Simulation summary

formula  case  functional  remark  result
(110) surface of tungsten with a 2×1 superstructure of oxygen in threefold hollows at half-monolayer coverage  N atom (in C6H14N; bonded to 2 C, and to 2 W of the surface) of the adsorbed product of the step SiH3(NiPr2) → SiH3* + NiPr2*, coverage 0.88 per nm²  RPBE ΔSCF on r²SCAN+rVV10 geometries  not checked against measurements; the product may have lower forms  vacuum-referenced N 1s BE shift (adsorbate-free substrate's work function added) from the gas-phase SiH3(NiPr2) value for N with bonds to 2 C and Si -0.71 eV
amorphous HfO2 with 6.7 F per nm²  N atom (bonded to 2 C and Hf; one of 2 alike) of intact adsorbed Hf(NMe2)4, coverage 0.84 per nm²  HSE06 ΔSCF on r²SCAN+rVV10 geometries  not checked against measurements; one small patch, and a learned potential made the glass; the surface is metastable, as it has a lower form  ΔEB(N 1s) vs. N bonded to 2 C and 1 Hf in Hf(NMe2)4(g) 0.81 eV